When the (001) surface of Mn3Co2 (C2/m) (11.6 Å film) is calculated with MEAM (force field), the specific surface energy is 1.78 J m⁻².
We ran HSE12+SOC on NaLiZnSe2 (010) (C2/m, monoclinic) (slab thickness = 8.1 Å) and found that its electron affinity χ is 2.59 eV.
When a Ge atom occupying an In lattice site (Ge_In) in La2Sc2In2O (I4/mmm, tetragonal) (1-in-10 replacement) is calculated with r²SCAN-L, the near-Fermi-level density of states (DOS, window half-width ≈ 0.4 eV) is 0.694 states/eV per atom.
We ran HSE06 on In substituting for Mg in MgRh2 (Fd-3m) (1 in 8) and found that its substitution energy E_sub is 0.31 eV.
When a neutral Si vacancy in La2Co2Si (R-3m) (35-atom cell) is calculated with r²SCAN, the average outward displacement of the defect's nearest neighbors is -0.162 Å and the maximum host-atom displacement is 0.163 Å.
We ran PBEsol on neutral interstitial C (C_i) in CaAg6In6 (C2/m, monoclinic) (calculated in a cell of 26 atoms) and found that its near-Fermi-level density of states (DOS, window half-width ≈ 0.4 eV) is 0.320 states/eV per atom.
We ran PBEsol on CuGa5 (I4/mcm, tetragonal) and found that its near-Fermi-level density of states (DOS, window half-width ≈ 0.4 eV) is 0.322 states/eV per atom.
We ran HSE06 on a (110)-oriented film of SrCaAuAg (thickness ≈ 8 Å, Cu substituted for the outermost Ag) and found that its calculated energy gap is 0.00 eV.